Computed values

Crystal & Symmetry & Case & Theory & ¹⁴N isotropic hyperfine coupling constant [MHz] & b(¹⁴N) in A∥ = a + 2b [MHz] & e²Qq/h (¹⁴N) [MHz] & Spin-up minus spin-down electron count in the atom's Voronoi cell [electrons] \\
\hline
β-Si3N4 & P63/m & N vacancy, charge 0, spin 1/2, on the N site with 3 Si at a mean 1.73 Å, about Cs symmetry, nucleus: N with 3 Si at 1.73 Å, 1.73 Å from the atom with the most spin & PBEsol on HSE06 geometries & 27.5 & 3.37 & -2.03 & 0.073 \\